At the r2SCAN+rVV10 level, Ti₂N₂BrF [P4mm] shows a magnetic moment of 0.00 μB per atom.
At the r²SCAN level, Hf₃NbNi₂ [Fd3̄m] shows a magnetic moment of 0.00 μB per atom.